First-principles data

Compound	Space group	Method	Remark	Maximum zone-center phonon frequency (no LO-TO splitting) [cm^-1]
rhombohedral Ba2ZrW2N6	R-3m, No. 166	DFT-r2SCAN	has imaginary modes; without LO-TO splitting	1045
orthorhombic magnesium orthoborate	Pnnm, No. 58	DFT-r2SCAN	without LO-TO splitting	1327
RbNdW2O8	C2/c	DFT-r2SCAN	without LO-TO splitting	940
monoclinic BaSr2CaTe4	P2/m, No. 10	r2SCAN+rVV10	without LO-TO splitting	170